Computed values

| crystal | symmetry | functional | remark | energy of formation [eV/atom] |
|---|---|---|---|---|
| As2Ga6NP3 | Pm | MS0 | doubtful: it includes the strain energy of another functional's geometry | -0.30 |
| GaLuO3 | Imma | LAK | doubtful: it includes the strain energy of another functional's geometry | -2.94 |